Computed values

Q: What does r2SCAN give for monoclinic As2B3InP2 (No. 8)?
A: The calculated band gap is 0.3 eV.